Calculated properties

[PBEsol] MgHfRh4Zn2 (space group P4/mmm), neutral Hf-on-Rh antisite, 32-atom cell: N(E) within ~0.4 eV of E_F = 0.342 states/eV per atom
[optB86b-vdW] CoIr3 (space group No. 47): N(E) within ~0.4 eV of E_F = 1.143 states/eV per atom, spin polarization near the Fermi level = -5.85 %, maximum site-projected spin moment = 1.113 Bohr magnetons